{"compound": "parallel-plate capacitor of wurtzite-type Al0.67Sc0.33N(0001) with both Mo(110) plates grounded", "system": "8 cation planes thick, ordered alloy with zigzag chains of the rarer cation, bcc Mo strained to fit the film, abrupt single-domain model, with W in place of the metal of the electrode's first plane at its top interface, polarized away from the top interface", "method": "HSE06 band edges on the r²SCAN+rVV10 line-up", "remark": "this method missed its lab check", "electron SBH at the interface on the tail side of the polarization vector [eV]": 1.35, "electron Schottky barrier height with polarization pointing toward the interface [eV]": 1.77, "p-type Schottky barrier with polarisation pointing away from the interface [eV]": 2.90, "p-type SBH (polarization into the interface) [eV]": 2.48}
{"compound": "parallel-plate capacitor of wurtzite-type AlN(0001) with both Pt(111) plates grounded", "system": "8 cation planes thick, fcc Pt strained to fit the film, abrupt single-domain model, with 2/3 N added for each outermost cation at its top interface, polarized toward the top interface", "method": "r²SCAN+rVV10", "remark": "the same calculation in HSE06 missed its lab check; an electrode reconstructed", "electron SBH at the interface on the tail side of the polarization vector [eV]": 3.50, "electron Schottky barrier height with polarization pointing toward the interface [eV]": 3.27, "p-type Schottky barrier with polarisation pointing away from the interface [eV]": 1.42, "p-type SBH (polarization into the interface) [eV]": 1.65}
{"compound": "a shorted capacitor of wurtzite Ga0.67Sc0.33N (0001) between Ru-ended RuAl(001) electrodes", "system": "8 cation planes thick, ordered alloy with zigzag chains of the rarer cation, CsCl-type RuAl strained to fit the film, single domain", "method": "RPBE on r²SCAN+rVV10 geometries", "remark": "the same calculation in HSE06 missed its lab check; an interface reacted", "electron SBH at the interface on the tail side of the polarization vector [eV]": 1.57, "electron Schottky barrier height with polarization pointing toward the interface [eV]": 1.04, "p-type Schottky barrier with polarisation pointing away from the interface [eV]": 1.60, "p-type SBH (polarization into the interface) [eV]": 2.13}
{"compound": "shorted capacitor of polar (Pca21) Hf0.5Zr0.5O2 (001) on Ti-ended TiN(111) and under Ta(110)", "system": "8 cation planes thick, ordered alloy, rock-salt TiN and bcc Ta strained to fit the film, abrupt single-domain model, polarization counted from cubic fluorite, polarized toward the top interface", "method": "RPBE on r²SCAN+rVV10 geometries", "remark": "the same calculation in HSE06 missed its lab check", "electron SBH at the interface on the tail side of the polarization vector [eV]": 0.87, "electron Schottky barrier height with polarization pointing toward the interface [eV]": 1.53, "p-type Schottky barrier with polarisation pointing away from the interface [eV]": 3.30, "p-type SBH (polarization into the interface) [eV]": 2.64}
{"compound": "a shorted capacitor of polar (Pca21) ZrO2 (111) between Cr(111) electrodes", "system": "6 cation planes thick, bcc Cr strained to fit the film, abrupt single-domain model, polarization counted from cubic fluorite", "method": "PBEsol with a finer k-mesh on r²SCAN+rVV10 geometries", "remark": "the same calculation in HSE06 missed its lab check; the electrode is strained by up to 6.5%; an electrode reconstructed; sensitive to spin", "electron SBH at the interface on the tail side of the polarization vector [eV]": 0.79, "electron Schottky barrier height with polarization pointing toward the interface [eV]": 1.11, "p-type Schottky barrier with polarisation pointing away from the interface [eV]": 3.05, "p-type SBH (polarization into the interface) [eV]": 2.72}
{"compound": "ferroelectric o-phase (Pca21) Hf0.5Zr0.5O2 (111) layer between two grounded Ru (0001) contacts", "system": "6 cation planes thick, ordered alloy, hcp Ru strained to fit the film, abrupt single-domain model, polarization counted from cubic fluorite, with Ge in place of all the outermost cations at its top interface, polarized away from the top interface", "method": "PBEsol with a finer k-mesh on r²SCAN+rVV10 geometries", "remark": "the same calculation in HSE06 missed its lab check", "electron SBH at the interface on the tail side of the polarization vector [eV]": 2.14, "electron Schottky barrier height with polarization pointing toward the interface [eV]": 1.75, "p-type Schottky barrier with polarisation pointing away from the interface [eV]": 1.78, "p-type SBH (polarization into the interface) [eV]": 2.17}
{"compound": "ZrO2 (tetragonal, P42/nmc, (100) orientation) between the N-terminated (111) faces of two TiN electrodes shorted together", "system": "8 cation planes, film clamped to the polar phase's lattice, pseudocubic indices, fourfold axis in-plane along the polar phase's long axis, rock-salt TiN strained to the film, abrupt single-domain model", "method": "PBEsol with a finer k-mesh on r²SCAN+rVV10 geometries", "remark": "the same calculation in HSE06 missed its lab check; an electrode reconstructed", "electron barrier height averaged over both interfaces [eV]": 1.56, "hole injection barrier averaged over the top and bottom electrodes [eV]": 2.47}
{"compound": "ferroelectric o-phase (Pca21) Hf0.5Zr0.5O2 (001) layer between two grounded Mo (110) contacts", "system": "8 cation planes thick, ordered alloy, bcc Mo strained to fit the film, abrupt single-domain model, polarization counted from cubic fluorite, with Mg in place of all the outermost cations and 1 O removed for each outermost cation at its top interface, polarized toward the top interface", "method": "PBEsol with a finer k-mesh on r²SCAN+rVV10 geometries", "remark": "the same calculation in HSE06 missed its lab check; the film became distorted at an interface", "electron SBH at the interface on the tail side of the polarization vector [eV]": 1.46, "electron Schottky barrier height with polarization pointing toward the interface [eV]": 2.05, "p-type Schottky barrier with polarisation pointing away from the interface [eV]": 2.58, "p-type SBH (polarization into the interface) [eV]": 1.99}